DFT results

HSE06 predicts that Bi3Te2S [P-3m1] (-2.4% biaxial strain in the (0001) plane) (remark: doubtful: the gap is so narrow that the bands may be crossed or inverted) has a calculated Eg^dir of 0.272 eV.
MACE-MPA-0+D3(BJ) (machine-learned potential) predicts that ordered Mg0.25Cd0.5Zn0.25O [Cm] (remark: without LO-TO splitting) has a highest Γ-point phonon frequency of 547 cm⁻¹.
r²SCAN+D3(BJ) gives hcp Al an elastic constant C13 of 60.39 GPa, an elastic constant C33 of 153.3 GPa, an elastic constant C44 of 22.85 GPa, a νH of 0.339, a polycrystalline longitudinal sound velocity of 6.942 km s⁻¹ and a transverse acoustic velocity vT in polycrystalline form of 3.425 km s⁻¹. In experiments on Al (Fm-3m), the Poisson's ratio is 0.34 (pure, soft), the longitudinal speed of sound is 6.42 km/s (approximate) and the transverse speed of sound is 3.1 km/s (273 K).
PET-OMat-S (machine-learned potential) gives Ag1 Ni1 Zr2 [P4/mmm] an elastic constant C44 of 39.69 GPa, a νH of 0.406, a polycrystalline longitudinal sound velocity of 4.188 km s⁻¹, a transverse acoustic velocity vT in polycrystalline form of 1.668 km s⁻¹ and a Debye temperature from elastic constants of 213.9 K.